compound	symmetry	case	theory	remark	result
a-InGaZnO (In:Ga:Zn = 4:1:1)	-	Zn atom (bonded to 4 O at 1.97 to 2.06 Å), non-defective cell, melt-quench realization 6	DFT-r2SCAN	such values missed their lab check; a learned potential made the glass	quadrupole coupling C_Q of ⁶⁷Zn 16.5 MHz; field-gradient asymmetry η 0.48
tetragonal VAl3 (vanadium trialuminide)	No. 139	D0₂₂, [110] uniaxial-stress tension (transverse and shear stresses zero)	DFT-r2SCAN	-	lowest phonon frequency (over a small supercell's wavevectors without the translations, negative if imaginary, at 15% tensile strain) 3.04 THz
normal Si-O bond in the near-interface region of SiO2 on the polar faces of Al0.25Ga0.75N	-	1.4 Å into the amorphous SiO2 from interface 2, the N face, (000-1), of Al0.25Ga0.75N against SiO2, total charge 0, reaction: Si-O + H2 → Si-H + H-O	RPBE	one path at one site in one model; the bonds that change differ from those named; not checked against measurements	energy of the transition state relative to the neutral site alone and H2 in the gas 3.34 eV
the aqueous reaction HF + Hf(OH)3(NHHf(OH)3) → Hf(OH)3(NH2) + HfF(OH)3	-	undissociated molecules at 1 mol/L in pure water, no explicit solvent	ωB97M-V/C-PCM//B3LYP-D4	checked against only a few measurements	Gibbs energy of reaction at 25 °C -116.0 kJ/mol
bare Rh(111)	-	ordered monolayer of the thiol C6H5F9S (R-SH → RS* + ½ H2, R = 1H,1H,2H,2H-perfluorohexyl), 3.22 molecules per nm², 2 per cell	optB88-vdW on rev-vdW-DF2 geometries	not checked against measurements; noisy by about 0.05 eV	work function of the uncoated surface 5.45 eV
Pt2Al3	P-3m1	free-standing 1.9 nm thick (10-10) film, 16 atomic layers, both faces Al-terminated	DFT-r2SCAN	-	relaxed interlayer spacing (layers 1 and 2 from the top) 1.196 Å; relaxed interlayer spacing (layers 2 and 3 from the top) 1.207 Å; relaxed interlayer spacing (layers 3 and 4 from the top) 1.162 Å
MoCl5 adsorbed on Si-terminated tetragonal MoSi2(112) precovered with 3.2 N(CH3)2 per nm²	-	1.24 nm² cell	rev-vdW-DF2	-	net Bader charge on the adsorbate -1.73 e; work function change on adsorption 1.03 eV; highest harmonic wavenumber of the adsorbate 332 cm-1
θ-alumina	No. 12	migration of the Fe_Al–V_Al pair, path: the lowest for long-range travel along one line, charge -3	DFT-HSE06	a rival form or path lies close; the supercell may bias an open shell's anisotropy; not checked against measurements	slope of the migration barrier with tensile biaxial strain in the (001) plane 3 meV/%; slope of the migration barrier with tensile strain under uniaxial stress along [100] 3 meV/%